Computed values

According to HISS, trigonal Ca2YO3 (space group P-3m1, no. 164) has a density of states within about 0.2 eV of the Fermi energy of 0.155 states/eV per atom, a G_Hill of 92.28 GPa, a VRH Young's modulus of 226.0 GPa, a C11 of 255.1 GPa, a C12 of 73.10 GPa and a C13 of 80.07 GPa.
At the hybrid DFT (HSE06) level, Cr3Si-type Nb3Si (biaxially strained by -0.75% in the (001) plane) shows a density of states within about 0.2 eV of the Fermi energy of 0.820 states/eV per atom.
At the DFT-PBEsol level, orthorhombic Ru7Ni (space group Pmmm, no. 47) shows a density of states within about 0.2 eV of the Fermi energy of 1.020 states/eV per atom.
According to WC, tetragonal CaAg2Ge2 (space group I4/mmm, no. 139) has a density of states within about 0.2 eV of the Fermi energy of 0.299 states/eV per atom.
At the optB88-vdW level, tetragonal In4N2AsSb (space group P-4m2, no. 115) (uniaxial ε_[100] = +1.5%, ε⊥ = 0) shows a density of states within about 0.2 eV of the Fermi energy of 0.254 states/eV per atom.
At the hybrid DFT (HSE06) level, Ba2NiAl (space group R3m) (on the lattice of Ba2PtAl) shows a density of states within about 0.2 eV of the Fermi energy of 0.946 states/eV per atom and a mean carrier speed at the Fermi energy of 3.185 10⁵ m/s.
According to DFT-PBEsol, rhombohedral MoSi4C5 (space group R3m, no. 160) (biaxially strained by +1% in the (0001) plane) has a density of states within about 0.2 eV of the Fermi energy of 0.134 states/eV per atom, an E_strained − E_unstrained of 3.603 meV/atom and a mean in-plane normal stress in the tension-positive convention of 5.356 GPa.
According to TPSS, TiNbZn4 (space group F-43m) has a density of states within about 0.2 eV of the Fermi energy of 1.115 states/eV per atom.
According to DFT (r2SCAN), trigonal V3Fe2Pt (space group P3m1, no. 156) (remark: doubtful) has a density of states within about 0.2 eV of the Fermi energy of 1.052 states/eV per atom, a spin polarization near EF of -18.91 % and a highest spin moment of any atom of 2.925 Bohr magnetons.
According to DFT (r2SCAN), Cr4N (space group Pm-3m) has a density of states within about 0.2 eV of the Fermi energy of 1.259 states/eV per atom, a G_Hill of 95.55 GPa, a VRH Young's modulus of 259.0 GPa, a C11 of 558.6 GPa, a C12 of 168.2 GPa and a C44 of 56.61 GPa.
At the DFT-PBEsol level, cubic Ga4As3N (space group Pm-3m, no. 221) (remark: doubtful) shows a density of states within about 0.2 eV of the Fermi energy of 0.484 states/eV per atom.
According to rVV10, Nb8Rh (space group I4/mmm) has a density of states within about 0.2 eV of the Fermi energy of 0.926 states/eV per atom.